First-principles data

orthorhombic GeHgLi2S2Se2 (Fmm2, orthorhombic) by CHGNet 0.3.0 (machine-learned potential) → volume per atom 24.2 Å3/atom
BaCa2InO4F (I4/mcm) by DFT-r2SCAN → E_form -2.91 eV per atom